At the LDA level, a (11-20)-oriented surface of Ga3AlPSb3 (P3m1, no. 156) (d_slab = 8.4 Å) (remark: doubtful: it includes the strain energy of another functional's geometry) shows an E_surf of 0.59 J/m2.
According to PET-OMAD-S (machine-learned potential), a (010)-oriented surface of barium indium bismuth phosphide Ba2In2Bi2P (C2/m, no. 12) (d_slab = 8.6 Å) has an E_surf of 0.46 J/m2.
According to r²SCAN, a (001)-oriented surface of Sc2GeTe4 (P-1, no. 2) (d_slab = 19.2 Å) has an E_surf of 0.86 J/m2.
According to r²SCAN, a (001)-oriented surface of lead telluride Pb8Te (I4/mmm, no. 139) (d_slab = 5.0 Å) has an E_surf of 0.19 J/m2.
At the r²SCAN level, a (100)-oriented surface of cerium iridium germanide CeIr2Ge2 (P4/nmm, no. 129) (d_slab = 4.2 Å) (remark: doubtful: it includes the strain energy of another functional's geometry) shows an E_surf of 1.42 J/m2.
At the BEEF-vdW level, a (110)-oriented surface of Ba2SrMg intermetallic (P4mm, no. 99) (d_slab = 6.0 Å) (remark: doubtful: it includes the strain energy of another functional's geometry) shows an E_surf of 0.36 J/m2.
According to HSE, a (110)-oriented surface of L21 HfNi2Al (d_slab = 8.5 Å) (remark: doubtful: it includes the strain energy of another functional's geometry) has an E_surf of 1.79 J/m2.
At the r²SCAN level, the (100) surface of Sr2CuGe2O7 (P-421m) (4.1 Å film) shows an E_surf of 0.92 J/m2.